Calculated properties

Q: What does HSE give for a neutral O interstitial in V2ReMoS8 in Pmm2 (24-atom cell, from the pure elements) (remark: doubtful: it includes the strain energy of another functional's geometry)?
A: The defect formation enthalpy ΔHf is 1.9 eV.

Q: What does HSE give for Va_As (q = 0) in tetragonal RbMnAs (rubidium manganese arsenide) in #129 (24-atom cell, from the pure elements) (remark: doubtful: it includes the strain energy of another functional's geometry)?
A: The defect formation enthalpy ΔHf is 2.1 eV.